Calculated properties

| Formula | Symmetry | Theory | Calculated E_gap [eV] |
|---|---|---|---|
| Mg2Pb4Se5Te | P3m1 | hybrid DFT (HSE06) | 1.48 |